According to LDA, Zr3Pt (Pm-3n) has a calculated band-gap energy of 0.00 eV.
According to PET-OMat-S+D3(BJ) (machine-learned potential), indium incorporated on the scandium sublattice in ScSb₃S₆ (#11) (1 in 4) has a substitution energy of 3.99 eV.
At the LDA level, Ta₂Nb₂Ir (#69) shows a density of states within about 0.4 eV of the Fermi energy of 0.684 states/eV per atom.
At the HSE level, the Cu₈Ge (1 0 0) surface (#139) (3.8 Å film) shows a vacuum work function of 3.99 eV.